Task: estimate the r2SCAN result for tetragonal Ce1 Ge1 Si1 (I4_1md, No. 109) (remark: the magnetic order is undecided).
Answer: largest atomic magnetic moment 0.92 Bohr magnetons, magnetisation μ0M 0.00 T and magnitude of the spin polarization at the Fermi level 0.00 %

Task: estimate the r2SCAN+rVV10 result for the (103) surface of Sm2BiO2 (I4/mmm).
Answer: electron work function 3.6 eV

Q: What does r2SCAN+rVV10 give for tetragonal Cu2 Ge1 Te4 Zn1 (I-42m, No. 121)?
A: The formation energy per atom is -0.2 eV atom⁻¹.

Task: estimate the GW (G0W0 from r2SCAN) result for Ba7SrTi8O24 (I4mm) (start: r²SCAN).
Answer: calculated energy gap 3.5 eV

Q: What does r2SCAN+rVV10 give for 1T-CoTe2?
A: The formation energy per atom is -0.2 eV atom⁻¹.
When CoTe2 (Pnnm) is measured, the formation enthalpy is -19.5 kcal/mol (measured at 603-723 K, corrected to 298 K with estimated heat capacity change, emf cell).

Q: What does r2SCAN give for tetragonal Al2 Pd5 U1 (I4/mmm, No. 139)?
A: The bulk modulus K is 149 GPa.

Q: What does r2SCAN give for LiNbO3-type ZnSnO3 (R3c)?
A: The theoretical density is 6.84 g/cm^3, the energy above the convex hull of competing phases is 32 meV per atom and the energy of cohesion is 4.36 eV atom⁻¹.

Q: What does r2SCAN give for monoclinic Cd1 Cu2 Ge1 Se3 Te1 (Cm, No. 8)?
A: The formation energy per atom is -0.4 eV atom⁻¹.

Q: What does HSE06 give for cubic La2 O4 Sr1 (Fd-3m, No. 227)?
A: The smallest vertical energy difference, up to 5 eV, between the electron band and the next band near the conduction band edge in HSE06 is 0.12 eV.

Task: estimate the r2SCAN result for orthorhombic Cu1 Ir1 O4 (Cmmm, No. 65).
Answer: total magnetic moment per atom 0.0 μB per atom

Task: estimate the r2SCAN+rVV10 result for Y4HfN5 (I4/m).
Answer: theoretical density 7.28 g/cm^3, energy above the convex hull of competing phases 13 meV per atom, energy of cohesion 6.85 eV atom⁻¹ and DOS at EF 0.14 per eV per atom

Task: estimate the r2SCAN+rVV10 result for tetragonal Cu2 Ga1 In1 Te4 (101) (I-4, No. 82).
Answer: γ_surf 0.5 J m-2